Ru(C2H5)Cp(CO)2 adsorbed on Ru(0001) precovered with 7.5 NH per nm², supercell area of 1.59 nm² by rev-vdW-DF2 (remark: the layer has a lower arrangement that the search missed) -> work function change on adsorption 0.08 eV